reaction in water of the OH⁻ anion with the silicon nitride model compound Si(NH₂)(OH)₂-NH₂ to break the Si–N bond, 3 additional explicit water molecules, 1 M etchant, associative mechanism by ωB97M-V/C-PCM//B3LYP-D4 (remark: this method missed its lab check) → Gibbs energy of the third intermediate relative to the separated reactants (adduct, 25 °C) 12.7 kJ/mol, Gibbs energy of the fourth transition state relative to the separated reactants (H transfer, 25 °C) 34.5 kJ/mol, Gibbs energy of the fourth intermediate relative to the separated reactants (adduct, 25 °C) 27.6 kJ/mol, Gibbs energy of the fifth intermediate relative to the separated reactants (adduct, 25 °C) 28.7 kJ/mol, Gibbs energy of the product complex relative to the separated reactants (25 °C) -41.4 kJ/mol
4H-SiC, Ptᵢ, M_tot = 1 μ_B at q = +1, M_tot = 0 μ_B at q = 0 by r2SCAN (remark: such barriers missed their lab check, and real ones can be far lower) → classical capture barrier from the configuration-coordinate curves (electron capture at charge +1) 0.81 eV, Marcus capture barrier (electron capture at charge +1) 1.09 eV, classical capture barrier from the configuration-coordinate curves (hole capture at charge 0) 0.17 eV, Marcus capture barrier (hole capture at charge 0) 0.03 eV